DFT results

According to DFT (r2SCAN), Mo at the Σ3(111)[1-10] symmetric tilt CTB of fcc Rh (occupying Rh lattice sites, 1.33 solutes per nm²) has a shortest Mo-Rh distance of 2.66 Å, a Bader charge of the Mo solute of 1.08 e and an expansion normal to the boundary, relative to the clean one of 0.01 Å.